When the reaction TaH3(Cp)* → TaH3* + (Cp)* on Si-terminated TaSi2(10-12) is calculated with rev-vdW-DF2 (remark: this method puts whole depositions too far uphill; the surface itself rearranges), the reaction energy (each species adsorbed separately) is 1.46 eV.
We ran PBEsol (partly with r2SCAN force constants) + T-matrix and Boltzmann transport on tin on the zinc site in sphalerite ZnSe (charge +2, no free-carrier scattering, 1e20 defects/cm³) (remark: the same calculation in r2SCAN missed its lab check on dopants that give free carriers; the defect's scattering is probably a little low; the change in the bonds probably reaches beyond the atoms calculated) and found that its reduction of the lattice thermal conductivity at 300 K is 18 % and its added thermal resistivity at 300 K is 12 m K/kW.
We ran PBE0-D3(BJ)//ωB97X-D3(BJ) on the gas-phase silylation WCl5 + SiH2Cl2 → W(SiHCl2)Cl4 + HCl (remark: not checked against measurements; strong spin-orbit coupling is left out) and found that its reaction enthalpy at 298 K is 60.0 kJ/mol.
When an O atom (bonded to 1 In, 1 Ga and 1 Zn at 1.84 to 2.12 Å) in amorphous form of InGaZnO4 (defect-free, quenched sample 6) is calculated with DFT (r2SCAN) (remark: such values missed their lab check; a learned potential made the glass), the quadrupole coupling C_Q of ¹⁷O is 3.96 MHz and the field-gradient asymmetry η is 0.82.
When Ir thermal ALD on Ir(111) with IrF6 as the precursor and Si2H6 as the co-reactant (doses: 10 Pa for 2 s then 100 Pa for 10 s, with 5 s purges) is calculated with a mean-field microkinetic model on r2SCAN+rVV10//rev-vdW-DF2 (worse than guessing on published processes) (remark: this model missed its lab check; some by-products' volatility is assumed; saturation is unsure, as dense layers rebuild the surface; no growth of Ir, with solid IrSi favoured; that may be false, as this functional puts deposition too far uphill), the net Ir growth per cycle (100 °C) is 0.00 atoms/nm².
We ran hybrid DFT (HSE06) on a defect pair of interstitial hydrogen and an oxygen-on-nitrogen antisite in sinoite (Si2N2O) (charge -1, spin 1/2, about C1 symmetry, nucleus: H with 1 Si at 1.47 Å, part of the defect, 2.75 Å from the atom with the most spin) (remark: this charge is never the stable one) and found that its principal ¹H hyperfine value (smallest in size) is 56.0 MHz, its principal ¹H hyperfine value (middle in size) is 62.5 MHz and its principal ¹H hyperfine value (largest in size) is 71.3 MHz.
We ran DFT (LDA) on rutile TiO2 with 1 Ti replaced by Al and 1 interstitial hydrogen in a supercell of 8 formula units (lowest arrangement found, (101) film clamped to the lattice of MoO2, space group P1, the ideal rutile cell's axes, single domain at 0 K and fixed strain) (remark: the same calculation in r2SCAN+rVV10 missed its lab check; for one orientation of the dopants; the cell is polar, so this may be a frozen ferroelectric's response; r2SCAN+rVV10 missed a lab check of how strain shifts anatase's soft mode; undoped rutile TiO2 comes out much too soft) and found that its polarization induced by 1 MV/cm (normal to the film, in the softer sense) is 6.78 μC/cm² and its energy density stored at 1 MV/cm (normal to the film, in the softer sense) is 3.37 J/cm³.
We ran RPBE//rev-vdW-DF2 on the reaction Mo(acac)3* + H* → Mo(acac)2* + Hacac* on Mo(110) (Hacac: acetylacetone (enol), acac: acetylacetonate) (remark: the saddle is only one stage's, and another may be higher; a much lower path may exist; DFT didn't follow the whole path) and found that its activation barrier from the separately adsorbed reactants is 2.05 eV.
When the aqueous cleavage of the Si-O bond of Si(OSiH3)2(CH3)-OSiH3 (a cluster model of a low-k organosilicate) by water (helped by H2PO4⁻) (3 further explicit waters, etchant at 1 mol/L, associative path) is calculated with LC-ωPBE-D3(BJ)/SMD//B3LYP-D4 (remark: this method missed its lab check; in ωB97M-V/SMD it lies below a neighboring minimum, so is no barrier from that side), the Gibbs energy of the second transition state relative to the separated reactants (H transfer, 25 °C) is 71.5 kJ/mol.
We ran DFT-PBEsol on the Σ25 (430)[001] symmetric tilt grain boundary in diamond-cubic C (remark: from thin grains and few k-points, so it can be tenths of an eV off) and found that its computed band gap is 3.04 eV.
When the aqueous cleavage of the In-N bond of [In(OH)3-NH2]⁻ (a cluster model of InN in an alkali) by OH⁻ (3 further explicit waters, etchant at 1 mol/L, hydrolysis) is calculated with ωB97M-V/SMD//B3LYP-D4 (remark: this method missed its lab check; continuum solvation is poor at so high a charge; includes the metal's uptake of water; the metal may hold too few waters), the electronic energy of the reactant complex relative to the separated reactants is -116.8 kJ/mol, the electronic energy of the transition state relative to the separated reactants (In-N breaks) is -92.6 kJ/mol and the electronic energy of the product complex relative to the separated reactants is -105.9 kJ/mol.
When gaseous NiBr (name: nickel monobromide) is calculated with binary-encounter-Bethe (BEB) theory on Hartree-Fock orbitals with an ωB97M-V threshold (remark: not checked against measurements; Hartree-Fock's electronic state may differ from DFT's), the total electron-impact ionization cross section at 10 eV is 0.333 Å², the total electron-impact ionization cross section at 12 eV is 1.17 Å², the total electron-impact ionization cross section at 15 eV is 2.39 Å², the total electron-impact ionization cross section at 20 eV is 4.07 Å², the total electron-impact ionization cross section at 30 eV is 6.07 Å² and the total electron-impact ionization cross section at 50 eV is 7.61 Å².
When the reaction Ru(tmm)(CO)3 → Ru(tmm)(CO)2* + CO (Ru(tmm)(CO)3 = tricarbonyl(trimethylenemethane)ruthenium) at a full inhibitor layer of benzoic acid (bound by PhCOOH + OH* → C7H5O2* + H2O; 0.7 per nm²) on methylated a-SiO2 (SiOCH model) with 2.8 Si-CH3 and 1.4 OH per nm² (1.45 nm² cell, gas at 10 Pa) is calculated with transition-state theory on r2SCAN+rVV10 (remark: not checked against measurements; one patch of a glass that a learned potential made; the slab may have a lower form; with estimated vibrations), the log10 of the net rate per site in s⁻¹, ignoring competing reactions (150 °C) is -14.5, the log10 of the net rate per site in s⁻¹, ignoring competing reactions (250 °C) is -11.8 and the log10 of the net rate per site in s⁻¹, ignoring competing reactions (350 °C) is -10.0.
We ran transition-state theory on r2SCAN+rVV10 on the reaction Ru(C6H6)(chd) → Ru(chd)* + C6H6* (and then C6H6 leaves to the gas; Ru(C6H6)(chd) = (benzene)(1,3-cyclohexadiene)ruthenium) on clean TiN(100) surface (1.16 nm² cell, gas at 10 Pa) (remark: this method missed its lab check on sticking probabilities; a higher saddle may lie on the way) and found that its log10 of the reverse rate constant in s⁻¹ (250 °C) is 3.4 and its log10 of the reaction probability per collision (250 °C) is 0.0.
When the cleavage of the Si–O bond by HF in water for the Si(OH)3-OSi(OH)F2 cluster model of SiO2 (3 further explicit waters, etchant at 1 mol/L, associative path) is calculated with ωB97M-V/C-PCM//B3LYP-D4 (remark: this method missed its lab check; the change with temperature is unreliable), the log10 of the Eyring rate per bond in s⁻¹ (80 °C, 1 mol/L of etchant) is 4.4.
When fcc Au (r2SCAN structure) is calculated with hybrid DFT (HSE06), the mean Fermi velocity is 16.6 ×10⁵ m/s.
When an O atom (bonded to 2 In and 2 Zn; 2.55 Å from the defect) at an O vacancy holding one H (charge -1; as H on metal; the missing O was bonded to 3 In and 1 Zn; nearest metals Zn at 1.7 Å, In at 2.1 Å, In at 2.4 Å, In at 2.5 Å and In at 3.5 Å) in a-InGaZnO (In:Ga:Zn = 3:1:2) is calculated with DFT (r2SCAN) (remark: such values missed their lab check; a learned potential made the glass; it may ionize in a larger cell; metals trap two of the electrons, and in HSE06 such forms are almost never as stable as charge +1), the quadrupole coupling C_Q of ¹⁷O is 3.53 MHz and the field-gradient asymmetry η is 0.56.
We ran DFT (r2SCAN) on a Ga atom (bonded to 4 O; 3.93 Å from the defect) at interstitial H (charge -1; as H on metal; nearest metals Zn at 1.7 Å, In at 2.0 Å, In at 2.6 Å, Zn at 3.0 Å and Ga at 3.1 Å) in a-InGaZnO (In:Ga:Zn = 1:2:1) (remark: not checked against measurements; a learned potential made the glass; usually not the lowest form at this charge; without the cell's charged background, about 0.2 eV higher per unit of positive charge; with the core hole its sign may differ) and found that its initial-state Ga 1s binding-energy shift (relative to its element's mean in the defect-free film) is -0.41 eV and its initial-state Ga 1s binding-energy shift (relative to the same atom without the defect) is -0.15 eV.
We ran detailed balance with unit sticking on optB88-vdW//rev-vdW-DF2 on SiCl3OC(CH3)(CHC(CH3)(O)) adsorbed on Si-terminated CoSi2(111) (remark: the same calculation in rev-vdW-DF2 missed its lab check on binding energies; a lower, chelated state may have been missed) and found that its log10 of the desorption rate constant in s⁻¹ (200 °C) is 6.2, its log10 of the desorption rate constant in s⁻¹ (300 °C) is 8.5 and its log10 of the desorption rate constant in s⁻¹ (400 °C) is 10.1.
We ran HSE06 on r2SCAN geometries on the O atom (of those within 4 Å) whose 1s level changes most at an O vacancy (charge 0) in Ga-Zn-O in the amorphous phase (Ga:Zn at. ratio 1:1) (remark: such values missed their lab check; a learned potential made the glass) and found that its size of the quadrupole coupling C_Q of ¹⁷O (mean over 8 sites) is 4.56 MHz, its size of the quadrupole coupling C_Q of ¹⁷O (lowest of 8 sites) is 2.78 MHz, its size of the quadrupole coupling C_Q of ¹⁷O (highest of 8 sites) is 6.54 MHz and its scatter (1σ) of the size of the quadrupole coupling C_Q of ¹⁷O (over 8 sites) is 1.30 MHz.
When the reaction HCOOH* → HCOO* + H* on Rh(111) is calculated with RPBE//rev-vdW-DF2, the activation barrier from the adsorbed reactant is 0.46 eV and the energy of the transition state relative to the gas-phase reactant is 0.38 eV.
We ran DLPNO-CCSD(T)/CBS//B3LYP-D4 plus ωB97M-V/SMD solvation on Si-Si scission by HF2⁻(aq) (Si model cluster: SiH(OH)2-SiH3) (3 further explicit waters, etchant at 1 mol/L, associative path) (remark: this method missed its lab check) and found that its Gibbs energy of the product complex relative to the separated reactants (25 °C) is -109.2 kJ/mol.
We ran rev-vdW-DF2//r2SCAN+rVV10 on the reaction Hf(NMe2)4 → Hf(NMe2)3* + NMe2* (Hf(NMe2)4 = tetrakis(dimethylamido)hafnium) at a full inhibitor layer of butylphosphonic acid (bound by BuPO3H2 → PC4H10O3* + ½ H2; 5.4 per nm²) on clean (110) surface of tungsten (1.48 nm² cell) (remark: not checked against measurements; a structure isn't fully relaxed; a surface atom is drawn up, over an unknown barrier; from a constrained structure, not a true saddle; its electronic state is in doubt; the inhibitors move aside, over an unknown barrier) and found that its transition-state energy (relative to the separated reactants) is 11.21 eV, its activation barrier (from the adsorbed state) is 11.84 eV and its shift of the transition-state energy by the inhibitor (inhibited less uninhibited surface, each at its best site) is 14.21 eV.
When the gas-phase dissociative ionization e⁻ + SnHCl2 → SnCl2⁺ + H + 2 e⁻ is calculated with PBE0-D3(BJ)//ωB97X-D3(BJ) (remark: not checked against measurements), the thermochemical threshold energy at 0 K is 10.87 eV.